Compound  Case  Functional  Remark  Result
4H-silicon carbide  silicon vacancy defect adjacent to a substitutional vanadium impurity at the silicon site, 4H polytype, charge -1, spin 1, on the hexagonal site of Si and the quasi-cubic site of Si, about Cs symmetry, nucleus: Si with 4 C at 1.84 to 1.90 Å, 1.84 Å from the atom with the most spin, mean of 2 alike  HSE06  -  Voronoi spin population of the atom 0.011 electrons; s-orbital spin population in the atom's PAW sphere -0.003 electrons; spin-up minus spin-down p occupation in the atom's PAW sphere -0.005 electrons; d contribution to the site's PAW-sphere spin magnetisation 0.010 electrons
interstitial H in amorphous In-Ga-Sn-Zn oxide (In:Ga:Sn:Zn = 2:1:1:2)  -  HSE06  a learned potential made the glass; the activation energy is too high, to judge by measurements on In-Ga-Zn oxides  standard deviation among samples of the long-range migration barrier measured from the deepest site, charge +1 0.19 eV